Within r2SCAN-L, a La atom occupying a Ca lattice site in Sr₂CaTaO₆ [P2₁/c, no. 14] (1-in-4 replacement) is found to have a density of states within about 0.4 eV of the Fermi level of 0.921 states/eV per atom.
Within MS-B86bl, a Ta atom occupying a W lattice site in WTi₂SiC₄ [P3m1, no. 156] (1-in-4 replacement) is found to have a density of states within about 0.4 eV of the Fermi level of 0.259 states/eV per atom.
Within DFT-HSE06, a neutral Zn vacancy (site 2 of 3) in MgLa2Cu3Zn4 [P-4m2] (40-atom cell) is found to have a density of states within about 0.4 eV of the Fermi level of 0.602 states/eV per atom.
Within DFT-PBEsol, YCo₃Cu₂ [P6/mmm, no. 191] is found to have a density of states within about 0.4 eV of the Fermi level of 0.918 states/eV per atom, a spin polarisation near the Fermi level of -50.93 % and a largest spin moment on one atom of 1.337 μB.